Computed values

When TiTa2Nb2(100) (space group No. 12) (thickness t = 13.4 Å) is calculated with DFT-HSE06, the E_vac − EF is 3.78 eV.

We ran DFT-HSE06 on Ba3Sr4(101) (space group No. 139) (thickness t = 4.7 Å) and found that its E_vac − EF is 2.49 eV.

When neutral antisite Te on the In sublattice (Te_In) in a sheet of InSb2Te4 (28-atom supercell) is calculated with MS0, the E_vac − EF is 4.63 eV.

When the (11-20) surface of B4PAsSb2 (space group R3m) (5.2 Å film) is calculated with vdW-DF2, the E_vac − EF is 5.45 eV.

When TiW6(11-20) (space group No. 148) (thickness t = 11.8 Å) is calculated with DFT-r2SCAN, the E_vac − EF is 4.54 eV.

We ran DFT-PBEsol on KPbBi(10-10) (space group No. 186) (thickness t = 16.1 Å) and found that its E_vac − EF is 3.46 eV.

When ordered Hf0.2Zr0.4Ti0.4N(010) (space group No. 71) (thickness t = 8.9 Å) is calculated with r2SCAN+SOC, the E_vac − EF is 2.25 eV.

We ran HISS on the (100) surface of VW8 (space group I4/mmm) (4.7 Å film) and found that its E_vac − EF is 3.88 eV.

We ran vdW-DF-cx on Ti2MoGa2(100) (space group No. 127) (thickness t = 13.5 Å) and found that its E_vac − EF is 4.02 eV.

We ran DFT-r2SCAN on Pb substituting for Sb (3-fold site) in a sheet of Sc2Sb2Se3Te3 (25% Pb) (remark: doubtful) and found that its E_vac − EF is 5.17 eV.

When the (010) surface of LaYCo2 (space group Amm2) (8.0 Å film) is calculated with DFT-r2SCAN, the E_vac − EF is 2.93 eV.

When a (110) film of Cu8Sb (about 11 Å thick, with Au for the outermost Cu) is calculated with DFT (LDA), the E_vac − EF is 5.56 eV.

When a thin (010)-oriented layer of Fe5Ni (~15 Å thick ({110} of the parent cubic lattice), outermost Fe replaced by Mn) is calculated with DFT-PBEsol (remark: doubtful), the E_vac − EF is 3.87 eV.

We ran DFT-PBEsol on the (110) surface of MnAgZn (space group P4/nmm) (5.9 Å film) and found that its E_vac − EF is 4.63 eV.

We ran BEEF-vdW on RuCo4Ni2(100) (space group No. 107) (thickness t = 5.0 Å) (remark: doubtful: the cells may differ in a second way, such as a distortion that only some of them made, so their differences needn't come from the stated change) and found that its E_vac − EF is 4.88 eV.

We ran DFT-r2SCAN on the (100) surface of FeB (space group Cmcm) (4.2 Å film) (remark: doubtful) and found that its E_vac − EF is 4.56 eV. Experimentally, FeB (Pnma) has a work function of 3.6 eV.

We ran DFT-r2SCAN on the (101) surface of Ta2Nb2Mn (space group I4/mmm) (12.4 Å film) and found that its E_vac − EF is 3.45 eV.

We ran DFT-HSE06 on Ca4ZnAl(110) (space group No. 123) (thickness t = 10.4 Å) and found that its E_vac − EF is 2.97 eV.

We ran DFT-PBEsol on TiPtSi2(100) (space group No. 31) (thickness t = 6.0 Å) and found that its E_vac − EF is 4.62 eV.

When Y5HfN6(010) (space group No. 12) (thickness t = 15.2 Å) is calculated with optB88-vdW, the E_vac − EF is 2.51 eV.

We ran DFT-r2SCAN on MnFe2Al3(101) (space group No. 123) (thickness t = 5.4 Å) (remark: doubtful) and found that its E_vac − EF is 4.34 eV.

We ran HISS on a thin (11-20)-oriented layer of ScInAl (about 14 Å thick, with gallium in place of the outermost aluminum) and found that its E_vac − EF is 4.28 eV.

We ran DFT (LDA) on Zr2FeSi2(100) (space group No. 127) (thickness t = 12.3 Å) and found that its E_vac − EF is 3.93 eV.

We ran DFT-PBEsol on a thin (010)-oriented layer of MgPdF4 (t_film ≈ 13 Å, surface ∥ parent {110}_tet, Cl replacing the outermost F) and found that its E_vac − EF is 7.14 eV.

When a thin (100)-oriented layer of ZrPd2Al5 (slab thickness of about 10 Å, surface indexed in the ordered cell) is calculated with HISS, the E_vac − EF is 4.56 eV.

When Ba4BiI5(100) (space group No. 71) (thickness t = 7.7 Å) is calculated with DFT-PBEsol, the E_vac − EF is 3.15 eV.

We ran DFT-HSE06 on TiTa2NbMo4(11-20) (space group No. 166) (thickness t = 9.0 Å) and found that its E_vac − EF is 4.66 eV.

When W3Te4(0001) (space group No. 148) (thickness t = 7.8 Å) is calculated with DFT-PBEsol (remark: doubtful), the E_vac − EF is 4.50 eV.

When MnGa12(001) (space group No. 204) (thickness t = 3.7 Å) is calculated with DFT-PBEsol, the E_vac − EF is 4.20 eV.

We ran DFT-r2SCAN on Hf3N(11-20) (space group No. 182) (thickness t = 8.3 Å) and found that its E_vac − EF is 3.41 eV.

When a thin (010)-oriented layer of NbMo4 (~9 Å thick ({110} of the parent cubic lattice), outermost Mo replaced by Re) is calculated with DFT-r2SCAN, the E_vac − EF is 4.85 eV.

We ran DFT-r2SCAN on the (100) surface of Zr2ZnIn (space group I4/mmm) (10.8 Å film) and found that its E_vac − EF is 3.89 eV.